First-principles data

| Compound | System | Theory | Remark | Bader charge on Br in the ground state [e] | Bader charge of Br with the core hole (hole charge included) [e] | Core-hole-induced increase in the adsorbate's Bader electron count (overestimates CT) | Initial-state Br 3d5/2 CLS range over like atoms (max − min) [eV] |
|---|---|---|---|---|---|---|---|
| amorphous SiO2 with 4.1 OH per nm² | Br atom (in a molecule with no bond to the surface; bonded to Ti; one of 4 alike) of intact adsorbed TiBr4, coverage 0.69 per nm² | r2SCAN on r2SCAN+rVV10 geometries | one small patch, and a learned potential made the glass; the surface is metastable, as it has a lower form | -0.41 | 0.16 | 0.06 | 0.18 |